{"compound": "ordered In0.5Ga0.5Se", "space_group": "P-3m1", "system": "2D sheet, 2-layer", "method": "PBEsol+D3(BJ)", "CBM depth below vacuum [eV]": 4.64}